DFT results

rhombohedral BaTiO3 in R3m, interstitial P | r2SCAN (remark: this charge state isn't settled) | distance from the P atom to its nearest neighbour, O (charge +5): 1.52 Å | distance from the P atom to its nearest neighbour, O (charge +3): 1.54 Å | distance from the P atom to its nearest neighbour, O (charge +2): 1.56 Å | distance from the P atom to its nearest neighbour, O (charge -1): 1.59 Å
Aurivillius-phase strontium bismuth tantalate in No. 36, P-on-Bi substitution (P_Bi) | HSE06 | distance from the P atom to its nearest neighbour, O (charge +2): 1.53 Å | displacement of the P atom from the lattice site (charge +2): 0.72 Å | distance from the P atom to its nearest neighbour, O (charge 0): 1.49 Å | displacement of the P atom from the lattice site (charge 0): 0.74 Å
ceria (cerium dioxide), P in an interstitial position (Pᵢ) | HSE06 (remark: this charge state isn't settled) | distance from the P atom to its nearest neighbour, O (charge +5): 1.52 Å | distance from the P atom to its nearest neighbour, O (charge +4): 1.52 Å | distance from the P atom to its nearest neighbour, O (charge 0): 1.59 Å | distance from the P atom to its nearest neighbour, O (charge -1): 1.63 Å
zinc orthostannate in No. 91, P in an interstitial position (Pᵢ) | HSE06 (remark: this charge state isn't settled) | distance from the P atom to its nearest neighbour, O (charge +5): 1.54 Å | distance from the P atom to its nearest neighbour, O (charge +3): 1.58 Å | distance from the P atom to its nearest neighbour, O (charge +1): 1.58 Å